First-principles data

DFT-HSE06 predicts that a pair made of a C-on-P substitution and a P-on-In antisite in cubic InP [No. 216] (charge 0, spin 1/2, about Cs symmetry, nucleus: In with 1 C at 2.32 Å and 3 P at 2.58 to 2.61 Å, 5.98 Å from the atom with the most spin) (remark: the isotropic part lacks core polarization) has a ¹¹⁵In hyperfine A-tensor eigenvalue with the smallest absolute value of 310 MHz, an intermediate-magnitude principal value of the ¹¹⁵In hyperfine tensor of 314 MHz and a principal ¹¹⁵In hyperfine coupling constant of largest magnitude of 338 MHz.

DFT-HSE06 predicts that a vanadium-on-In substitution in bixbyite In₂O₃ [No. 206] (charge +1, spin 1/2, on the In site with 6 O at a mean 2.19 Å, about C2 symmetry, nucleus: In with 6 O at 2.11 to 2.38 Å, 3.39 Å from the atom with the most spin, mean of 2 alike) (remark: the isotropic part lacks core polarization) has a ¹¹⁵In hyperfine A-tensor eigenvalue with the smallest absolute value of 22.9 MHz, an intermediate-magnitude principal value of the ¹¹⁵In hyperfine tensor of 23.1 MHz and a principal ¹¹⁵In hyperfine coupling constant of largest magnitude of 24.6 MHz.